Computed values

r²SCAN gives BaLa₂Mn₆Si₆ (I4/mmm) a net magnetic moment μ of 0.00 μB/atom.
HSE gives LiO₆SbTl₂ (R3) a calculated electronic band gap of 1.98 eV.